Computed values

| compound | symmetry | method | result |
|---|---|---|---|
| orthorhombic PdAg$_{2}$Se | No. 63 | r²SCAN+rVV10 | density 9.21 g/cm3; signed distance to the hull of all other phases (positive above) 43 meV atom⁻¹; cohesive energy of the solid 3.53 eV per atom; electronic DOS g(E$_{F}$) 0.12 per eV per atom |
| rhombohedral Sr$_{3}$SnTe$_{4}$ | No. 160 | r²SCAN+rVV10 | density 5.07 g/cm3; signed distance to the hull of all other phases (positive above) 13 meV atom⁻¹; cohesive energy of the solid 4.00 eV per atom |